Computed values

With hybrid DFT (HSE06), we obtain for the complex formed by a Sn dopant on a Hf site and a vacant O site in monoclinic HfO2 (at the O site with 3 Hf neighbors (average distance 2.08 Å), spin moment 0 μB in the +2 charge state and 1 μB in the +1 charge state, with the +1 charge state in a metastable structure) (remark: one charge is never the lowest (negative U); the host also self-traps holes; such barriers missed their lab check, and real ones can be far lower) a ΔE_b for hole capture, q = +1 (classical, from potential energy curves along the configuration coordinate) of 0.71 eV and an E_b (Marcus), hole capture, q = +1 of 0.55 eV.